When an unsupported (110) nanosheet comprising 8 cationic layers of orthorhombic Pca21-Hf0.5Zr0.5O2 (polar axis c, Hf and Zr in alternate planes, with 3 H2O taken up on each face per 37 Å² cell) is calculated with one-shot HSE06 on r2SCAN+rVV10 orbitals and geometries (remark: not checked against measurements; sensitive to the arrangement of H), the ionization energy shift with respect to the bare film (referenced to the bulk band edge, average of both faces) is -0.31 eV. We ran one-shot HSE06 on r2SCAN+rVV10 orbitals and geometries on an unsupported (001) nanosheet comprising 3 cationic layers of orthorhombic Pca21-HfO2 (polar axis c, with 2 H2O taken up on each face and 1 × (H⁺ taken off on the positive face and H⁺ added on the negative face) per 26 Å² cell) (remark: not checked against measurements; sensitive to the arrangement of H) and found that its ionization energy shift with respect to the bare film (referenced to the bulk band edge, average of both faces) is -1.77 eV. We ran one-shot HSE06 on r2SCAN+rVV10 orbitals and geometries on a free-standing (111) film of 10 cation layers cut from polar orthorhombic (Pca21) ZrO2 (polar axis c, with 4 H2O taken up on each face and 1 × (H⁺ taken off on the positive face and H⁺ added on the negative face) per 46 Å² cell) (remark: not checked against measurements; some molecules are loosely bound and turn easily; sensitive to the arrangement of H) and found that its ionization energy shift with respect to the bare film (referenced to the bulk band edge, average of both faces) is -1.58 eV.